First-principles data

Q: What does r2SCAN give for BaSnF6 [Fm-3m, No. 225]?
A: The static dielectric constant is 5.

Experimentally, La2O3 (phase not stated) has a static permittivity of 30 (gate dielectric material).
Task: estimate the PBEsol result for La2O3 [Pbcn, No. 60].
Answer: static dielectric constant 26

Task: estimate the PBEsol result for Rb2LuSbTe4 [P2/m, No. 10] (remark: doubtful).
Answer: static dielectric constant 21

Q: What does PBEsol+D3(BJ) give for double perovskite Ba2CdWO6?
A: The static dielectric constant is 37.

Q: What does r2SCAN give for Rb2BaThS4 [P2/m, No. 10] (lattice parameters set to Rb2BaThSe4 values)?
A: The static dielectric constant is 18.

Task: estimate the r2SCAN result for Ba2CaCl6 [P-62m, No. 189].
Answer: static dielectric constant 11

Task: estimate the PBEsol result for Ag2SrGeCl6 [R3, No. 146].
Answer: static dielectric constant 15

Task: estimate the LDA result for Rb2MgH4 [I4/mmm, No. 139].
Answer: static dielectric constant 7